Simulation summary

ZnAg$_{5}$P in P4/mmm, #123 was studied in r²SCAN, where its cell parameter a equals 4.273 Å, its unit-cell edge length c equals 6.701 Å, its density equals 8.625 g/cm^3, its mean distance to the closest neighbouring atom equals 2.672 Å and its average distance between P and its 8 nearest neighbours equals 2.610 Å.
Within r²SCAN, Ge substituting for As (8-fold site) in Zr3Ti4As4 in Immm (8.33% Ge) is found to have a cell parameter a of 3.608 Å, a unit-cell parameter b of 7.711 Å, a unit-cell edge length c of 14.12 Å, an avg. dopant–NN distance (8 neighbors) of 2.641 Å and a ΔV$_{atom}$/V$_{atom}$ of 0.267 %.
The (100) surface of Au5Ag4 in I4/mmm (13.0 Å film) was studied in HSE06, where its calculated bandgap equals 0.0 eV.
Within v2-sregTM, AlAgYLa(110) in P4mm, #99 (7.6 Å film) is found to have a density of states within about 0.2 eV of the Fermi energy of 1.020 states/eV per atom.
Within HSE06, a neutral F vacancy in LiF2H in P63/mmc (32-atom cell) is found to have a calculated largest E$_{g}$ near the Fermi energy of 4.462 eV, a calculated HOMO-LUMO energy gap ΔE$_{HL}$ of 4.462 eV, a cell spin magnetic moment of 1 μ_B and a maximum spin magnetic moment on a single atom of 0.338 μ_B.
Within HSE06, the (001) surface of ZrCoSi in Pnma (14.1 Å film) is found to have a density of states within about 0.2 eV of the Fermi energy of 0.519 states/eV per atom.
Within r²SCAN, CdSrBaAs$_{2}$ in Cmc2$_{1}$, #36 is found to have a formation energy from the elements of -1.2 eV atom⁻¹.
Within BEEF-vdW, neutral Ag on the Cu site (AgCu) (site 1 of 2) in Cu$_{4}$AgF$_{8}$ in C2/m, #12 (26-atom cell, from the pure elements) (remark: doubtful: it includes the strain energy of another functional's geometry) is found to have a formation energy of 1.2 eV.